First-principles data

| compound | system | method | remark | result |
|---|---|---|---|---|
| low-density amorphous InGaZnO$_{4}$ (4.75 g/cm³) | Ga atom (bonded to 4 O; 3.98 Å from the defect) at interstitial H (charge +1; as a hydroxyl; nearest metals Ga at 2.5 Å, Ga at 2.5 Å, Zn at 2.6 Å, In at 2.9 Å and In at 3.2 Å) | LAK on r2SCAN geometries | such values missed their lab check; a learned potential made the glass; the structure isn't a minimum in HSE06 | gallium-71 quadrupolar coupling C_Q 7.8 MHz |
| a-InGaO (In:Ga = 1:5) | Ga atom (neighbours O at 1.89, 1.90, 1.93 and 2.20 Å; H at 1.55 Å; nearest metal Ga at 2.69 Å; 1.55 Å from the defect) at an O vacancy holding one H (charge -1; as H on metal; the missing O was bonded to 3 Ga; nearest metals Ga at 2.1 Å, Ga at 2.2 Å, Ga at 2.3 Å, Ga at 3.1 Å and Ga at 3.7 Å) | r2SCAN | such values missed their lab check; a learned potential made the glass; metals trap two of the electrons, and in HSE06 such forms are almost never as stable as charge +1; includes a lasting rearrangement of the glass | gallium-71 quadrupolar coupling C_Q -30.7 MHz; η (EFG) 0.52 |
| Ga$_{2}$O$_{3}$ in the amorphous state | Ga atom (bonded to 5 O; 3.92 Å from the defect) at an O vacancy (charge 0; the missing O was bonded to 4 Ga; nearest metals Ga at 1.5 Å, Ga at 1.8 Å, Ga at 2.3 Å, Ga at 2.3 Å and Ga at 3.4 Å) | LAK on r2SCAN geometries | such values missed their lab check; a learned potential made the glass | gallium-71 quadrupolar coupling C_Q 17.2 MHz |
| In-Ga-Zn oxide (amorphous, 2:2:1 metal atomic ratio) | Ga atom (bonded to 4 O at 1.85 to 1.87 Å), defect-free, melt-quenched sample 6 | r2SCAN with semicore states | such values missed their lab check; a learned potential made the glass | gallium-71 quadrupolar coupling C_Q 19.0 MHz |
| amorphous In-Ga-Zn oxide (In:Ga:Zn = 1:4:1) | Ga atom (bonded to 5 O; to 6 O without the defect; 2.17 Å from the defect) at an O vacancy holding one H (charge +1; as H on metal; the missing O was bonded to 3 Ga; nearest metals Ga at 1.8 Å, Ga at 2.0 Å, Ga at 2.2 Å, Ga at 3.1 Å and Zn at 3.1 Å) | HSE06 on r2SCAN geometries | such values missed their lab check; a learned potential made the glass | gallium-71 quadrupolar coupling C_Q -21.8 MHz |
| amorphous In-Ga-Zn oxide (In:Ga:Zn = 3:1:1) | Ga atom (neighbours O at 1.88, 1.96, 1.96 and 2.01 Å; H at 1.66 Å; nearest metal In at 2.95 Å; 1.66 Å from the defect) at an O vacancy holding one H (charge -1; as H on metal; the missing O was bonded to 3 In and 1 Ga; nearest metals Ga at 1.4 Å, In at 2.0 Å, In at 2.5 Å, In at 3.6 Å and Ga at 3.9 Å) | LAK on r2SCAN geometries | such values missed their lab check; a learned potential made the glass; metals trap two of the electrons, and in HSE06 such forms are almost never as stable as charge +1 | gallium-71 quadrupolar coupling C_Q 14.3 MHz; η (EFG) 0.29 |
| a-GaZnO (Ga:Zn = 2:1) | Ga atom (bonded to 4 O; 3.79 Å from the defect) at an O vacancy (charge +2; the missing O was bonded to 2 Ga and 1 Zn; nearest metals Zn at 2.6 Å, Ga at 2.9 Å, Ga at 3.0 Å, Ga at 3.1 Å and Ga at 3.2 Å) | r2SCAN | such values missed their lab check; a learned potential made the glass | gallium-71 quadrupolar coupling C_Q -16.1 MHz; η (EFG) 0.81 |
| a-GaZnO (Ga:Zn = 5:1) | Ga atom (bonded to 5 O at 1.86 to 2.08 Å), defect-free, melt-quenched sample 2 | HSE06 on r2SCAN geometries | such values missed their lab check; a learned potential made the glass | gallium-71 quadrupolar coupling C_Q -17.8 MHz |
| amorphous In-Ga-Zn oxide (In:Ga:Zn = 2:1:3) | Ga atom (bonded to 5 O at 1.82 to 2.15 Å), defect-free, quenched sample 2 | LAK on r2SCAN geometries | such values missed their lab check; a learned potential made the glass | gallium-71 quadrupolar coupling C_Q -30.6 MHz |
| amorphous In-Ga oxide (In:Ga = 1:2) | Ga atom (bonded to 4 O; to 5 O without the defect; 3.95 Å from the defect) at an O vacancy holding one H (charge -1; as H on metal; the missing O was bonded to 2 In and 2 Ga; nearest metals Ga at 1.9 Å, Ga at 2.4 Å, In at 2.5 Å, In at 2.6 Å and In at 2.7 Å) | LAK on r2SCAN geometries | such values missed their lab check; a learned potential made the glass; metals trap two of the electrons, and in HSE06 such forms are almost never as stable as charge +1 | gallium-71 quadrupolar coupling C_Q -25.6 MHz |
| amorphous In-Ga-Zn oxide (In:Ga:Zn = 1:1:4) | Ga atom (bonded to 4 O; 2.35 Å from the defect) at interstitial H (charge -1; as H on metal; nearest metals In at 1.8 Å, Ga at 2.4 Å, Zn at 2.6 Å, Zn at 2.7 Å and Ga at 3.3 Å) | HSE06 on r2SCAN geometries | such values missed their lab check; a learned potential made the glass; usually not the lowest form at this charge | gallium-71 quadrupolar coupling C_Q -26.5 MHz |
| In-Ga-Zn oxide (amorphous, 2:1:1 metal atomic ratio) | Ga atom (bonded to 4 O; 3.81 Å from the defect) at interstitial H (charge -1; as a hydroxyl; nearest metals Ga at 2.4 Å, In at 2.7 Å, In at 2.7 Å, In at 2.8 Å and In at 2.8 Å) | HSE06 on r2SCAN geometries | such values missed their lab check; a learned potential made the glass; metals trap two of the electrons, and in HSE06 such forms are almost never as stable as charge +1 | gallium-71 quadrupolar coupling C_Q -21.7 MHz |
| amorphous In-Ga-Zn oxide (In:Ga:Zn = 2:3:1) | Ga atom (neighbours O at 1.79, 1.87 and 1.87 Å; H at 1.60 Å; nearest metal In at 3.04 Å; 1.6 Å from the defect) at an O vacancy holding one H (charge +1; as H on metal; the missing O was bonded to 2 In and 1 Ga; nearest metals Ga at 1.7 Å, In at 2.1 Å, In at 3.3 Å, In at 3.5 Å and Ga at 3.6 Å) | r2SCAN | such values missed their lab check; a learned potential made the glass | gallium-71 quadrupolar coupling C_Q -21.0 MHz; η (EFG) 0.77 |
| amorphous In-Ga-Zn oxide (In:Ga:Zn = 1:3:6) | Ga atom (bonded to 4 O; 3.94 Å from the defect) at an O vacancy (charge +2; the missing O was bonded to 1 Ga and 3 Zn; nearest metals Zn at 1.9 Å, Zn at 2.4 Å, Ga at 2.8 Å, Zn at 3.0 Å and Zn at 3.1 Å) | HSE06 on r2SCAN geometries | such values missed their lab check; a learned potential made the glass | gallium-71 quadrupolar coupling C_Q 15.3 MHz |
| In-Ga-Zn oxide (amorphous, 5:1:3 metal atomic ratio) | Ga atom (bonded to 5 O; 3.87 Å from the defect) at an O vacancy holding two H (charge 0; as two H on metals; the missing O was bonded to 3 In and 1 Zn; nearest metals In at 1.9 Å, In at 2.5 Å, In at 2.5 Å, Zn at 2.6 Å and In at 3.6 Å) | LAK on r2SCAN geometries | such values missed their lab check; a learned potential made the glass | gallium-71 quadrupolar coupling C_Q -18.0 MHz |
| In-Ga-Zn oxide (amorphous, 3:1:2 metal atomic ratio) | Ga atom (bonded to 4 O; 3.91 Å from the defect) at an O vacancy holding two H (charge 0; as two H on metals; the missing O was bonded to 4 In; nearest metals In at 1.9 Å, In at 2.2 Å, In at 2.4 Å, In at 2.4 Å and Ga at 3.4 Å) | LAK on r2SCAN geometries | such values missed their lab check; a learned potential made the glass | gallium-71 quadrupolar coupling C_Q 20.2 MHz |
| In-Ga-Zn oxide (amorphous, 1:3:2 metal atomic ratio) | Ga atom (bonded to 4 O at 1.81 to 1.87 Å), defect-free, melt-quenched sample 7 | r2SCAN | such values missed their lab check; a learned potential made the glass; the sign means little, as η is near 1 | gallium-71 quadrupolar coupling C_Q -13.7 MHz; η (EFG) 0.97 |
| a-InGaO (In:Ga = 3:1) | Ga atom (bonded to 4 O; 3.29 Å from the defect) at interstitial H (charge +1; as a hydroxyl; nearest metals In at 2.6 Å, In at 2.7 Å, In at 2.8 Å, In at 2.9 Å and In at 3.0 Å) | LAK on r2SCAN geometries | such values missed their lab check; a learned potential made the glass; includes a lasting rearrangement of the glass; the sign means little, as η is near 1 | gallium-71 quadrupolar coupling C_Q 20.0 MHz |
| In-Ga-Zn oxide (amorphous, 10:1:1 metal atomic ratio) | Ga atom (bonded to 4 O; 3.41 Å from the defect) at an O vacancy (charge 0; the missing O was bonded to 4 In; nearest metals In at 1.7 Å, In at 2.3 Å, In at 2.6 Å, In at 2.7 Å and Ga at 3.4 Å) | HSE06 on r2SCAN geometries | such values missed their lab check; a learned potential made the glass; it may ionize in a larger cell | gallium-71 quadrupolar coupling C_Q 10.4 MHz |
| In-Ga-Zn oxide (amorphous, 1:2:1 metal atomic ratio) | Ga atom (bonded to 4 O at 1.79 to 1.91 Å) (the lower in coupling of 2 such), defect-free, melt-quenched sample 4 | LAK on r2SCAN geometries | such values missed their lab check; a learned potential made the glass; the sign means little, as η is near 1 | gallium-71 quadrupolar coupling C_Q -27.9 MHz |
| amorphous In-Ga-Zn oxide (In:Ga:Zn = 4:2:3) | Ga atom (neighbours O at 1.81, 1.83 and 1.85 Å; H at 1.64 Å; nearest metal Ga at 2.99 Å; 1.63 Å from the defect) at an O vacancy holding one H (charge +1; as H on metal; the missing O was bonded to 2 In and 1 Ga; nearest metals Ga at 1.6 Å, In at 2.1 Å, In at 2.9 Å, In at 3.1 Å and Ga at 3.2 Å) | r2SCAN | such values missed their lab check; a learned potential made the glass | gallium-71 quadrupolar coupling C_Q 12.3 MHz; η (EFG) 0.28 |
| a-InGaO (In:Ga = 2:1) | Ga atom (bonded to 5 O; 2.59 Å from the defect) at an O vacancy (charge +2; the missing O was bonded to 1 In and 2 Ga; nearest metals Ga at 2.1 Å, In at 2.4 Å, Ga at 2.6 Å, In at 3.3 Å and In at 3.3 Å) | LAK on r2SCAN geometries | such values missed their lab check; a learned potential made the glass | gallium-71 quadrupolar coupling C_Q -20.9 MHz |
| a-InGaO (In:Ga = 1:1) | Ga atom (neighbours O at 1.84, 2.00, 2.00 and 2.05 Å; H at 1.64 Å; nearest metal In at 3.29 Å; 1.64 Å from the defect) at an O vacancy holding one H (charge -1; as H on metal; the missing O was bonded to 1 In and 2 Ga; nearest metals In at 1.5 Å, Ga at 1.7 Å, Ga at 2.7 Å, Ga at 3.5 Å and In at 3.7 Å) | LAK on r2SCAN geometries | such values missed their lab check; a learned potential made the glass; metals trap two of the electrons, and in HSE06 such forms are almost never as stable as charge +1 | gallium-71 quadrupolar coupling C_Q 13.3 MHz; η (EFG) 0.78 |